Simulation summary

[DFT-HSE06] hexagonal BN, B vacancy defect (VB), at the measured lattice, charge 0, spin 1/2, about C2v symmetry, nucleus: B with 3 N at 1.41 to 1.45 Å, 1.41 Å from the atom with the most spin, mean of 2 alike (remark: may be spin-contaminated; in a test radical the isotropic part was over 25% off the all-electron value): isotropic ¹¹B hyperfine coupling a = -11.7 MHz, axial ¹¹B hyperfine coupling b (A∥ = a + 2b) = 6.50 MHz